HSE06 ΔSCF on r2SCAN geometries predicts that an In atom (with a share of the trapped electrons; neighbours O at 2.15, 2.23, 2.26, 2.29 and 2.33 Å; nearest metal In at 3.05 Å; 2.22 Å from the defect) at an O vacancy holding one H (charge -1; as H on metal; the missing O was bonded to 4 In; nearest metals In at 1.9 Å, In at 2.2 Å, In at 2.4 Å, In at 2.4 Å and In at 3.4 Å) in amorphous-phase In$_2$O$_3$ (remark: not checked against measurements; a learned potential made the glass; it may ionize in a larger cell; metals trap two of the electrons, and in HSE06 such forms are almost never as stable as charge +1; includes a lasting rearrangement of the glass; without the cell's charged background, about 0.2 eV higher per unit of positive charge) has a core-level In 3d binding-energy shift (relative to its element's mean in the defect-free film) of -0.78 eV.
DFT (r2SCAN) gives dissolved Hf in RuTi in Pm-3m (rich limits set by the pure elements or spontaneous vacancies, ignoring other compounds) (remark: this method missed its lab check; may not be converged with the cell's size; this route is in doubt) an equilibrium activation energy of diffusion by Ru vacancies, from its most stable site (Ru-rich) of 10.90 eV and an equilibrium activation energy of diffusion by Ru vacancies, from its most stable site (Ti-rich) of 5.81 eV.
DFT (PBEsol) predicts that intermetallic PtAl$_2$ in Fm$\bar{3}$m (fluorite structure, equibiaxial tensile strain in the (111) plane, relaxed along the plane normal) (remark: past the first instability in r2SCAN) has a mean in-plane true stress (at 20% biaxial strain) of 23.0 GPa and a mean in-plane true stress (at 22% biaxial strain) of 17.3 GPa.
r2SCAN on r2SCAN+rVV10 geometries gives a surface O atom (bonded to 3 Zn, and to Ge of the adsorbate; level with the adsorbate-free surface's top heavy atom) beside reacted GeH4 (split into GeH3 (on O) and H (on Zn)) on bare wurtzite ZnO(10-10) (coverage 0.75 per nm²) (remark: other products may be lower) a Bader charge of O (ground state) of -1.28 e and a Bader charge of O (with the core hole, counting its charge) of -0.81 e.